Calculations on a Zn atom (bonded to 4 O; 3.94 Å from the defect) at an O vacancy (charge +2; the missing O was bonded to 2 Ga and 2 Zn; nearest metals Zn at 1.8 Å, Zn at 2.5 Å, Ga at 2.5 Å, Ga at 2.6 Å and Zn at 3.5 Å) in amorphous InGaZnO4 with a low mass density of 5.24 g cm⁻³ with LAK on r2SCAN geometries (remark: such values missed their lab check; a learned potential made the glass; includes a lasting rearrangement of the glass; the sign means little, as η is near 1) yield a QCC C_Q for Zn-67 of 20.0 MHz.